crystal; case; functional; remark; net Ir atom uptake per ALD cycle at 100 °C [atoms/nm²]; net Ir atom uptake per ALD cycle at 200 °C [atoms/nm²]
thermal Ir ALD (Ir(C2H4)2(acac) + HCOOH) on Ir(211); doses: 10 Pa for 2 s then 100 Pa for 10 s, with 5 s purges, acac: acetylacetonate; a mean-field microkinetic model on RPBE//rev-vdW-DF2 (worse than guessing on published processes); "this model missed its lab check; every site acts as a step edge in the model; the model has no sink for the precursor's carbon, so any that stays limits growth; no growth of Ir, with solid C favoured; that may be false, as this functional puts deposition too far uphill"; 0.015; 0.011